Computed values

## Ba7Ga4Sb9 in Pmmn
r2SCAN+rVV10 results
density: 5.54 g cm⁻³
energy relative to competing phases: -4 meV atom⁻¹
atomization energy per atom: 3.61 eV/atom
electronic DOS g(EF): 0.03 per eV per atom
expt.: density = 5.58 g/cm³ (orthorhombic, calculated from X-ray cell)

## rock-salt CsH in Fm-3m
r2SCAN results
theoretical smallest valence-to-conduction band separation at the same k-point: 2.68 eV
expt.: band gap = 4.4 eV (at zero pressure)